Crystal, Space group, System, lab value, Functional, Remark, Result
InAu2SnBi, C2/m, "(001) surface, 8.1 Å film", -, r2SCAN+rVV10, -, electronic density of states near the Fermi level (within about 0.2 eV) 0.350 states/eV per atom
CaIrO3-type MgSiO3, -, "In substitutional on Si (In_Si), 1 in 12", "undoped MgSiO3 (enstatite, Pbca): band gap = 8.8 eV (300 K, normal-incidence specular reflectance)", BEEF-vdW, "doubtful: the moment doesn't fit the electron count, so bands are partly filled on this k-mesh", calculated largest spacing between adjacent energy levels near the Fermi level 4.752 eV; calculated electronic gap between occupied and empty levels 0.000 eV
PdCo2AuIn6, No. 6, -, -, DFT (r2SCAN), -, calculated electronic band gap 0.0 eV
Rh6CuAl5, Cmmm, -, -, SOGGA, -, electronic density of states near the Fermi level (within about 0.4 eV) 0.281 states/eV per atom
ZrNi2Ge3, I4/mmm, "Sn substituting for Ge (7-fold site), 1 in 12", -, BEEF-vdW, doubtful: it includes the strain energy of another functional's geometry, substitutional energy 0.5 eV
(001) ScPdGa surface, No. 62, 3.7 Å film, -, SOGGA, -, calculated electronic band gap 0.0 eV
Hf3TiIr2Al16, No. 107, -, -, DFT (r2SCAN), -, V/N 17 Å^3/atom
(110) WCrB2 surface, No. 109, 4.3 Å film, -, PET-OMat-S (machine-learned potential), -, γ_surf 2.7 J/m²
Li3Ta2NbCo3Al3, No. 44, -, -, hybrid DFT (HSE06), -, K0 168 GPa
NiAu5In4, No. 2, "Ag substitutional on In (Ag_In) (next to 4 Au and 2 Ni), 1 in 12", -, hybrid DFT (HSE06), doubtful, substitutional energy 0.9 eV
chalcopyrite AgGaS2, -, "Bi substitutional on Ag (Bi_Ag), 12.5% Bi", "undoped AgGaS2 (chalcopyrite, I-42d): band gap = 2.7 eV (298 K)", DFT (LDA), -, calculated largest spacing between adjacent energy levels near the Fermi level 0.918 eV; calculated electronic gap between occupied and empty levels 0.000 eV
TiCo2Al2, R3m, "(11-20) surface, 4.1 Å film", -, DFT-PBEsol, "doubtful: the cells may differ in a second way, such as a distortion that only some of them made, so their differences needn't come from the stated change", γ_surf 1.9 J/m²
ZrSSe, No. 10, "isolated sheet, 3 layers", -, r2SCAN+rVV10, -, conduction band minimum below the vacuum level 5.4 eV
Ga8N7P, No. 8, "neutral N monovacancy (V_N) (site 5 of 5), 32-atom cell, from the pure elements", -, r2SCAN+D3(BJ)-ATM, -, defect formation energy 3.8 eV
AlGa3Te2Se2, No. 1, -, -, HSE06+D3, -, calculated electronic band gap 1.4 eV
A15 Ta3Sn, -, "Lu substitutional on Sn (Lu_Sn), 1 in 8", -, r2SCAN+D3(BJ)-ATM, -, substitutional energy 1.7 eV